At the TASK level, a Ga dangling bond (backed by three As) with Si in place of the Ga near the interface of Al2O3 on In0.5Ga0.5As(110) (d = 0.8 Å from interface 2 into In0.5Ga0.5As, lower In0.5Ga0.5As(110)/Al2O3 interface) (remark: one site in one model; the same calculation in HSE06 missed its lab check) shows a thermodynamic charge-state transition energy (+1/0) from the valence band top of In0.5Ga0.5As of 0.51 eV.